Simulation summary

Within DFT-LDA, CuRu3 (Pm-3m) (remark: doubtful: it includes the strain energy of another functional's geometry) is found to have an energy of mixing from Cu and Ru in the Fm-3m structure of 310.8 meV/atom.